Simulation summary

Crystal & Case & Theory & Remark & Electron-impact ionisation rate coefficient for Maxwellian electrons at kT = 2 eV [m³/s] & Electron-impact ionisation rate coefficient for Maxwellian electrons at kT = 3 eV [m³/s] & Electron-impact ionisation rate coefficient for Maxwellian electrons at kT = 5 eV [m³/s] & Electron-impact ionisation rate coefficient for Maxwellian electrons at kT = 10 eV [m³/s] \\
\hline
gaseous TiF2(OH)2 & name: difluorodihydroxotitanium & binary-encounter-Bethe (BEB) theory on Hartree-Fock orbitals with an ωB97M-V threshold & not checked against measurements; Hartree-Fock's electronic state may differ from DFT's & 4e-17 & 5.2e-16 & 5.1e-15 & 3.7e-14 \\